Computed values

r²SCAN+rVV10 run on Cs2TlBr5(101) slab in Pnma, 2 Br termination above Cs, TlBr (out of CsTlBr), Cs (out of CsTlBr), Br and 2 Br finished: occupied surface-state energy referenced to the valence band top = 0.68 eV, depth of empty surface states below the conduction band minimum = 0.16 eV, average surface stress (f_xx + f_yy)/2 (positive in tension) = 0.0 N/m
DD-RSH-CAM run on Sc2Se3 in Fddd, F replacing Se, Wyckoff position 32h (0.12, 0.37, 0.21) (remark: further charges may be stable) finished: donor level (+/0) above E_v = 1.70 eV, donor level (+/0) below E_c = 0.02 eV
hybrid DFT (HSE06) run on diamond cubic Si in Fd-3m, pair made of Sb at a substitutional site and an interstitial C atom finished: pair binding energy (> 0 is attractive) for Sb_Si^{+} + C_i^{+} → (Sb_Si–C_i)^{2+} = -0.02 eV, pair binding energy (> 0 is attractive) for Sb_Si^{+} + C_i^{0} → (Sb_Si–C_i)^{+} = 0.29 eV, pair binding energy (> 0 is attractive) for Sb_Si^{+} + C_i^{-} → (Sb_Si–C_i)^{0} = 0.64 eV, pair binding energy (> 0 is attractive) for Sb_Si^{+} + C_i^{-} + e⁻ → (Sb_Si–C_i)^{-} = 0.73 eV
r²SCAN+rVV10 with HSE06 band edges run on ordered Ga0.875Al0.125Sb in F-43m, Si replacing Ga, Wyckoff site 4a, (x, y, z) = (0, 0, 0), atomic chemical potentials minimizing the defect formation energy finished: E_form (E_F at midgap) = 0.80 eV
r²SCAN with HSE06 band edges run on MgZn4Se5 in P3m1, Se vacancy, site 1a at 0 0 0.13, in the growth that favours it most finished: charge-state +2 formation energy (E_F at the VB maximum) = -0.74 eV
hybrid DFT (HSE06) run on BiSbF8 in P21/m finished: calculated band gap energy E_g of the free-standing monolayer = 5.58 eV
r²SCAN+rVV10 with HSE06 band edges run on MoSeS in P-3m1, Se vacancy finished: acceptor level (0/-) above E_v = 0.81 eV, acceptor level (0/-) below E_c = 0.45 eV
DFT (r2SCAN) run on zinc-blende GaSb in F-43m, O hopping between interstitial positions, q = 0 finished: migration energy (E_m) for three-dimensional transport = 1.33 eV
r²SCAN with HSE06 band edges run on Mg2V2O7 in P-1, Eu on Mg's site, site 2i at 0.07 0.29 0.58 finished: photoluminescence linewidth at 300 K for recombination of a valence-band hole with the defect in charge state 0 = 0.50 eV
PBE0 run on fluorite CaF2, calcium–fluorine divacancy (remark: the host may rearrange around v_Ca–v_F(+1)) finished: donor level (+/0) above E_v = 1.64 eV
r²SCAN with HSE06 band edges run on Cu2Al2TeSe3 in C2, Te vacancy finished: zero-phonon line for hole capture in charge state +1 = 1.10 eV, Franck–Condon shift for hole capture at charge +1 = 0.05 eV, mean energy of the phonons coupled to hole capture by a centre of charge +1 = 24 meV, lower bound on the HR factor for hole capture at charge +1 = 2.3, classical nonradiative hole-trapping barrier (defect charge +1 before capture) = 5.02 eV, E_em (radiative h⁺ capture, initial charge +1) = 1.04 eV
DFT (r2SCAN) run on EuCu2Sn2(100) slab in C2/m, a half layer of Eu termination above Sn finished: on-site magnetic moment μ of the outermost Eu atoms = 6.86 μB
DFT (r2SCAN) run on Cs2CuF6(112) slab in I4/mmm, 2 F termination above Cs2CuF2 finished: γ_surf = 0.18 J/m^2
hybrid DFT (HSE06) run on ferroelectric orthorhombic HfO2, pair made of Al replacing Hf and Sr replacing Hf (remark: the host may rearrange around Al_Hf–Sr_Hf(-1)) finished: transition level (-/3-) above E_v = 1.87 eV, transition level (-/3-) below E_c = 4.21 eV
r²SCAN with HSE06 band edges run on Li8Nb2O9 in P-1, Li vacancy, crystallographic site 2i, (x, y, z) = (0.45, 0.12, 0.26) finished: number of unpaired electrons in the +2 charge state = 1, number of unpaired electrons in the +1 charge state = 0.00, number of unpaired electrons in the 0 charge state = 1, number of unpaired electrons in the -1 charge state = 0.00
r²SCAN with HSE06 band edges run on Sr6ZrO8 in Fm-3m, Sr on Zr's site (remark: further charges may be stable) finished: double acceptor level (-/2-) above E_v = 1.81 eV, double acceptor level (-/2-) below E_c = 3.49 eV